We ran r²SCAN on ordered SrAl0.75Ga0.25Ge in P-6m2 and found that its density of states within about 0.4 eV of the Fermi level is 0.378 states/eV per atom.